Task: estimate the DFT-PBEsol result for Sr2BiTaO6 (Pmm2) (at 8 GPa) (remark: doubtful).
Answer: hole mass (harmonic mean over directions) 1.285 m_e